Computed values

| crystal | symmetry | system | functional | remark | result |
|---|---|---|---|---|---|
| A15 Ti3Ir | Pm-3n | - | vdW-DF-C09 | - | electronic DOS in a window of about ±0.4 eV centered on the Fermi energy 1.336 states/eV per atom |
| YBaF5 | C2/c, No. 15 | - | HSE06 hybrid DFT | - | calculated largest energy gap near the Fermi level 9.563 eV; calculated HOMO-LUMO energy gap ΔEHL 9.563 eV |
| Zr3NbC2N2 | P-6m2 | neutral C vacancy, 32-atom cell | r2SCAN meta-GGA | - | electronic DOS in a window of about ±0.4 eV centered on the Fermi energy 0.295 states/eV per atom |
| ReMoTiS6 | Cm, No. 8 | free-standing 2D crystal, 1 layer thick | rVV10 | - | E_form -0.90 eV atom⁻¹ |
| Rh2Mg2Si | P4/mbm, No. 127 | neutral Mg antisite on the Si site (MgSi), 40-atom supercell | MS2 | - | electronic DOS in a window of about ±0.4 eV centered on the Fermi energy 0.352 states/eV per atom |
| AlB2-type molybdenum diboride | - | Ga substitutional on Mo (GaMo), 1 out of 8 | v2-sregTM | - | electronic DOS in a window of about ±0.4 eV centered on the Fermi energy 0.470 states/eV per atom |
| PtTeSe4 | - | neutral Se-site vacancy (VSe) (next to 1 Pt and 2 Te) in a sheet, 36-atom simulation cell, with respect to the elemental phases | SG4 | doubtful: it includes the strain energy of another functional's geometry | defect formation energy 0.68 eV |
| Sc2Br2Cl | C2/m, No. 12 | neutral interstitial Sc (Sc_i), 30-atom simulation cell, with respect to the elemental phases | r2SCAN+rVV10 | - | defect formation energy 0.97 eV |
| Al8Zr3Y | P3m1, No. 156 | Ti substitutional on Zr (TiZr) (next to 12 Al, 3 Y and 1 Zr), Ti doping level: 16.7% | DFT (PBEsol) | - | electronic DOS in a window of about ±0.4 eV centered on the Fermi energy 0.446 states/eV per atom |
| RuSc6Te2 | P31m, No. 157 | I substitutional on Te (ITe), 1 out of 6 | r2SCAN meta-GGA | - | electronic DOS in a window of about ±0.4 eV centered on the Fermi energy 0.872 states/eV per atom |
| Fe2PdNi | I4/mmm | - | MACE-MPA-0 (machine-learned potential) | - | Voigt–Reuss–Hill shear modulus 68.41 GPa; E_VRH 179.8 GPa; elastic modulus C11 197.0 GPa; elastic modulus C12 141.1 GPa; elastic modulus C13 129.9 GPa; elastic modulus C33 266.6 GPa |
| IrNaK2H6 | Fm-3m, No. 225 | (110)-oriented surface, 5.7 Å thin film | MVS | - | electron affinity (EA) 1.01 eV |
| Ba2AuCu | Amm2 | (010) surface, 4.5 Å film | AM05 | doubtful: it includes the strain energy of another functional's geometry | surface energy 0.74 J/m2 |
| NbF4 | I4/mmm | - | HSE06+D3(BJ) | - | electronic DOS in a window of about ±0.2 eV centered on the Fermi energy 0.263 states/eV per atom |
| Rb2HOBr | P21/m | - | DFT-LDA | - | calculated lowest direct bandgap 3.087 eV |
| Bi2Sb4SeTe8 | C2/m | sheet, 2 layers | r2SCAN+D3(BJ) | - | energy of cleavage 0.32 J/m2 |
| CrRh2Ni5 | Pbam | neutral Cr-on-Ni antisite (site 2 of 3), 32-atom cell | r2SCAN meta-GGA | - | electronic DOS in a window of about ±0.4 eV centered on the Fermi energy 1.346 states/eV per atom |
| MnNb2Ta2 | I4/mmm, No. 139 | neutral Ta-site vacancy (VTa), 25-atom supercell | v2-sregTM | - | electronic DOS in a window of about ±0.4 eV centered on the Fermi energy 1.030 states/eV per atom |
| AlB2-type hafnium diboride | P6/mmm, No. 191 | Nb substitutional on Hf (NbHf), 1 out of 8 | DFT (PBEsol) | - | substitution energy E_sub 0.85 eV |
| ordered Ga0.75Al0.125In0.125As0.875Sb0.125 | Cm, No. 8 | - | HSE06 hybrid DFT | - | ΔE_mix vs. Cm Ga6Al2As7Sb and Cm Ga6In2As7Sb 2.748 meV atom⁻¹ |
| TlRbCsSb | Imm2, No. 44 | - | optB88-vdW | doubtful: it includes the strain energy of another functional's geometry | E_form -0.38 eV atom⁻¹ |
| Ni6Pt4YLa | Immm, No. 71 | - | DFT (PBEsol) | - | bulk elastic modulus 177 GPa |
| RhScSr3O6 | R-3c, No. 167 | - | HSE06 hybrid DFT | - | calculated largest energy gap near the Fermi level 4.211 eV; calculated HOMO-LUMO energy gap ΔEHL 4.211 eV |
| Hf2CN | I41/amd, No. 141 | O substitutional on N (ON), 1 out of 8 | r2SCAN meta-GGA | - | lattice constant a 4.577 Å; cell parameter along the c axis 9.214 Å; mean distance between the dopant and its 6 nearest neighbours 2.362 Å; volume change per atom 0.122 % |
| Ag4InBi | F-43m | Cd substituting for In, 1 in 4 | HSE06 hybrid DFT | - | calculated HOMO-LUMO energy gap ΔEHL 0.000 eV |
| Ba2P7I | P21/m, No. 11 | neutral P-site vacancy (VP) (site 5 of 5), 40-atom supercell | r2SCAN meta-GGA | - | average outward displacement of the defect's nearest neighbors 0.314 Å; largest atomic shift in the host crystal 0.490 Å |
| copper monoxide | P42/mmc, No. 131 | Br substitutional on O (BrO), 1 out of 16 | r2SCAN+D3(BJ) | doubtful: a missing or small moment may come from starting with too little spin, or none | substitution energy E_sub 2.72 eV |
| InCuAuY | F-43m, No. 216 | (110)-oriented surface, 7.1 Å thin film | PET-MAD-S 1.6 (machine-learned potential) | - | surface energy 1.13 J/m2 |
| Cu3Sr | R-3m, No. 166 | - | r2SCAN meta-GGA | - | lattice constant a 4.176 Å; cell parameter along the c axis 15.74 Å; calculated density 5.828 g/cm³; avg. NN distance rNN 2.576 Å; shortest interatomic distance 2.438 Å |
| 1T-hafnium(IV) telluride | P-3m1, No. 164 | free-standing 2D crystal, number of layers: 2 | r2SCAN meta-GGA | - | electronic DOS in a window of about ±0.2 eV centered on the Fermi energy 0.168 states/eV per atom |
| IrAl3 | Pnma | (100) surface, 10.6 Å film | DFT-LDA | - | E_vac − EF 4.89 eV |
| zirconium monosulfide | P4/nmm, No. 129 | P substitutional on S (PS), 1 out of 16 | HSE06 hybrid DFT | - | substitution energy E_sub 0.30 eV |